Calculated properties

1. InAl5As5Sb (space group Pm, no. 6), S at the As position (site 2 of 5), 1 in every 20 substituted: r2SCAN+rVV10 substitution energy 0.2 eV
2. Zr4CoPd (space group P4/mcc, no. 124), (110) facet, film thickness 9.1 Å: DFT (PBEsol) electron work function 3.3 eV
3. La2CrO6 (space group C2/c), (001) surface, 4.0 Å film: HSE06 hybrid DFT average nearest-neighbor distance ⟨d_NN⟩ 1.880 Å, extent of the slab's atomic coordinates along the surface normal 2.450 Å, shortest interatomic distance d_min 1.613 Å
4. Mg4La2PtCu (space group Amm2, no. 38), Co at the Cu position, 1 in every 4 substituted: HSE06 hybrid DFT average DOS within approximately ±0.4 eV of the Fermi level 0.455 states/eV per atom